Computed values

| Formula | Space group | Case | Method | Result |
|---|---|---|---|---|
| PtAuNiAl | Pmmm | 9 GPa | EAM (force field) | volume 13.9 Å^3/atom |
| SiZr2TiO8 | C2/m | - | MACE-MPA-0 (machine-learned potential) | K_0 212 GPa |
| Pb2GeS2Se | P3m1 | - | DFT-PBE | harmonic mean of the directional hole effective masses 0.185 m_e |
| 2H-AlN | - | +1.6% (10-10) biaxial strain | PBE+D3(BJ) | total energy per atom referenced to zero strain 6.290 meV per atom; average of the two in-plane principal stresses (tension taken as positive) 6.251 GPa |